Simulation summary

r2SCAN gives cubic Cr-Mn-Fe compound Cr2MnFe (F-43m) a L* value of 78, a CIE 1976 a* coordinate of -1, a b* of -2 and a C* of 2.

r2SCAN gives Ca2Zn6Ge3 (P-62m) a N(EF) of 0.18 per eV per atom.